A (201̄) slab of Hf₈C₂N₃ (space group No. 12) was studied in DFT-r2SCAN, where its surface energy per unit area equals 2.4 J/m2.
Within DFT-r2SCAN, a (103) slab of Co₃Si₅ (space group No. 118) (remark: perhaps lowered by a distortion) is found to have a surface energy per unit area of 0.8 J/m2.
A (0001) slab of KLi₃S₂ (space group No. 164) was studied in DFT-r2SCAN, where its surface energy per unit area equals 0.4 J/m2.
A (213̄0) slab of Sr₂HfS₃ (space group No. 194) was studied in r²SCAN+rVV10, where its surface energy per unit area equals 0.9 J/m2.
Within DFT-r2SCAN, a (110) slab of Cu₆GeWS₈ (space group No. 216) is found to have a surface energy per unit area of 0.4 J/m2.
Within DFT-r2SCAN, a (0001) slab of LiBa₃RuIrO₉ (space group No. 186) (remark: may be polar) is found to have a surface energy per unit area of 0.7 J/m2.
The (1-10) surface of Th14Hf7TiO44 (space group P1) was studied in DFT-r2SCAN, where its surface energy per unit area equals 1.5 J/m2.
Within DFT-r2SCAN, a (100) slab of Fe₅Ga₂Al (space group No. 139) is found to have a surface energy per unit area of 1.3 J/m2.
A (100) slab of BaB₂C₄ (space group No. 40) was studied in DFT-r2SCAN, where its surface energy per unit area equals 1.0 J/m2.
Within DFT-r2SCAN, a (001) slab of Mn₂Cu (space group No. 139) is found to have a surface energy per unit area of 2.1 J/m2.
Within DFT-r2SCAN, a (101) slab of AlBN₂ (space group No. 122) is found to have a surface energy per unit area of 2.5 J/m2.
Within r²SCAN+rVV10, a (100) slab of KTlBr₄ (space group No. 62) is found to have a surface energy per unit area of 0.2 J/m2.